First-principles data

Crystal; Symmetry; System; Method; Remark; Result
tetragonal CoNiZn₂; P4/mmm, no. 123; -; HSE06 hybrid DFT; -; "N(E) within ~0.2 eV of EF 0.299 states/eV per atom; mean magnitude of the group velocity on the Fermi surface 5.940 10⁵ m/s"
Nb2Pd; I4/mcm; -2.4% biaxial strain in the (001) plane; optB86b-vdW; -; "N(E) within ~0.2 eV of EF 1.149 states/eV per atom; total energy per atom referenced to zero strain 24.20 meV/atom; average in-plane stress (tensile positive) -9.325 GPa"
rhombohedral WNi₄; R3̄m, no. 166; -; HISS; doubtful: the cell isn't fully relaxed; "N(E) within ~0.2 eV of EF 0.481 states/eV per atom; spin polarization near EF -19.93 %; maximum site-projected spin moment 0.956 Bohr magnetons"
rhombohedral vanadium disulfide; R3m, no. 160; -3.6% uniaxial strain along [1-100]; DFT (PBEsol); -; "N(E) within ~0.2 eV of EF 0.780 states/eV per atom; mean magnitude of the group velocity on the Fermi surface 2.086 10⁵ m/s; spin polarization near EF -15.35 %; maximum site-projected spin moment 0.386 Bohr magnetons"
tetragonal BaCoPtP₂; I4̄m2, no. 119; -; PBEsol+SOC; -; "N(E) within ~0.2 eV of EF 0.770 states/eV per atom; maximum site-projected spin moment 0.892 Bohr magnetons; maximum absolute site-resolved orbital moment m_orb 0.020 Bohr magnetons"
tetragonal Mg₃Au₂Ag; P4/mmm, no. 123; -; AM05; -; N(E) within ~0.2 eV of EF 0.286 states/eV per atom
LuTaGe4; Amm2; -; DFT-LDA; -; N(E) within ~0.2 eV of EF 0.293 states/eV per atom
ScNi4Al; Cmmm; -; r²SCAN+rVV10; -; N(E) within ~0.2 eV of EF 0.553 states/eV per atom
orthorhombic MgPd₅; Cmmm, no. 65; +2.4% biaxial strain in the (001) plane; HSE06 hybrid DFT; -; "N(E) within ~0.2 eV of EF 0.615 states/eV per atom; total energy per atom referenced to zero strain 5.561 meV/atom; average in-plane stress (tensile positive) 2.022 GPa"
hexagonal Ti₃Ir₂CoAl₃; P6̄2m, no. 189; -; DFT-LDA; -; "N(E) within ~0.2 eV of EF 0.569 states/eV per atom; spin polarization near EF 11.57 %; maximum site-projected spin moment 0.200 Bohr magnetons"
HfTi2Ru; P4/mmm; -; WC+SOC; -; "N(E) within ~0.2 eV of EF 1.092 states/eV per atom; mean magnitude of the group velocity on the Fermi surface 2.874 10⁵ m/s"
tetragonal CuSc₂ZrO; P4/mmm, no. 123; -; WC; -; N(E) within ~0.2 eV of EF 0.609 states/eV per atom
In5PSb4; R3m; +1.5% biaxial strain in the (0001) plane; DFT (PBEsol); -; "N(E) within ~0.2 eV of EF 0.060 states/eV per atom; total energy per atom referenced to zero strain 4.140 meV/atom; average in-plane stress (tensile positive) 1.316 GPa"
rhombohedral Ta₂Mn₃Si; R3̄m, no. 166; -; WC; -; "N(E) within ~0.2 eV of EF 0.956 states/eV per atom; spin polarization near EF 50.74 %; maximum site-projected spin moment 0.990 Bohr magnetons"
hexagonal Ti₂S; P6₃/mmc, no. 194; on the lattice of Hf2S; DFT-LDA; -; N(E) within ~0.2 eV of EF 0.940 states/eV per atom
tetragonal Ni₄AgAl₅; P4/mmm, no. 123; -; DFT (PBEsol); -; "N(E) within ~0.2 eV of EF 0.363 states/eV per atom; arithmetic mean of the Voigt and Reuss shear moduli 66.14 GPa; E_VRH 173.5 GPa; second-order elastic constant C11 217.2 GPa; second-order elastic constant C12 123.5 GPa; second-order elastic constant C13 131.6 GPa"
orthorhombic Fe₂Pd₄CuPt; Cmmm, no. 65; at 8 GPa; DFT (PBEsol); -; "N(E) within ~0.2 eV of EF 0.680 states/eV per atom; spin polarization near EF -34.38 %; maximum site-projected spin moment 3.189 Bohr magnetons"
Cd5S3Se2; Immm; -; DFT (PBEsol); -; N(E) within ~0.2 eV of EF 0.199 states/eV per atom
orthorhombic WRh₂; Cmcm, no. 63; -; AM05; -; N(E) within ~0.2 eV of EF 0.642 states/eV per atom
orthorhombic CaAg₂; Imma, no. 74; +3% biaxial strain in the (010) plane; optB86b-vdW; -; "N(E) within ~0.2 eV of EF 0.358 states/eV per atom; total energy per atom referenced to zero strain 14.19 meV/atom; average in-plane stress (tensile positive) 3.320 GPa"
cubic MgAuSb; F4̄3m, no. 216; on the lattice of MgPtSb; WC; -; "N(E) within ~0.2 eV of EF 0.163 states/eV per atom; mean magnitude of the group velocity on the Fermi surface 6.744 10⁵ m/s"
rhombohedral Sc₃C; R3̄c, no. 167; -; DFT-LDA; -; N(E) within ~0.2 eV of EF 1.449 states/eV per atom
orthorhombic NbMo₂Si₆; C222, no. 21; -; r2SCAN meta-GGA; -; N(E) within ~0.2 eV of EF 0.265 states/eV per atom
rhombohedral Ta₂GaC; R3m, no. 160; -; AM05; -; "N(E) within ~0.2 eV of EF 0.347 states/eV per atom; mean magnitude of the group velocity on the Fermi surface 5.513 10⁵ m/s"
YRu2GeSi; I4mm; -; r²SCAN+SOC; doubtful: the average over energy may be far from the value at the Fermi level itself, and can even change the other way; N(E) within ~0.2 eV of EF 0.467 states/eV per atom
trigonal ZrMoSe₃Te; P3m1, no. 156; +0.5% biaxial strain in the (0001) plane; TPSS; -; N(E) within ~0.2 eV of EF 0.393 states/eV per atom
tetragonal Pd₅AuIn₂; I4/mmm, no. 139; -; r2SCAN meta-GGA; doubtful: the average over energy may be far from the value at the Fermi level itself, and can even change the other way; N(E) within ~0.2 eV of EF 0.433 states/eV per atom
MoFe2InN; P4/mmm; -; DFT-LDA; -; "N(E) within ~0.2 eV of EF 0.656 states/eV per atom; spin polarization near EF -54.79 %; maximum site-projected spin moment 1.841 Bohr magnetons"
trigonal Ti₂W; P3̄m1, no. 164; -; SCAN; -; "N(E) within ~0.2 eV of EF 1.298 states/eV per atom; mean magnitude of the group velocity on the Fermi surface 2.857 10⁵ m/s"
RhNiAs; F-43m; -; HSEsol+SOC; -; "N(E) within ~0.2 eV of EF 0.397 states/eV per atom; mean magnitude of the group velocity on the Fermi surface 5.631 10⁵ m/s"
alpha-diplatinum silicide; -; -; rev-vdW-DF2; -; "N(E) within ~0.2 eV of EF 0.252 states/eV per atom; mean magnitude of the group velocity on the Fermi surface 10.56 10⁵ m/s"
InAl3N2As2; Cm; -; HSEsol; -; N(E) within ~0.2 eV of EF 0.032 states/eV per atom